First-principles data

[r2SCAN+SOC] Pb2 S3 Sn1 (Imm2): r2SCAN band gap with spin-orbit coupling = 0.00 eV
[r2SCAN+SOC] Ag1 Cl8 Mg2 Rb3 (P-3m1): r2SCAN band gap with spin-orbit coupling = 4.14 eV